(112̄0)-oriented hexagonal ordered W₀.₅Mo₀.₅N surface (P6̄m2), 8.5 Å film | r2SCAN+rVV10 | work function: 4.5 eV
(112̄0)-oriented rhombohedral Cd₂Hg₂SeTe₃ surface (R3m), 11.6 Å film | Stillinger-Weber (force field) | surface energy γ: 0.5 J m⁻²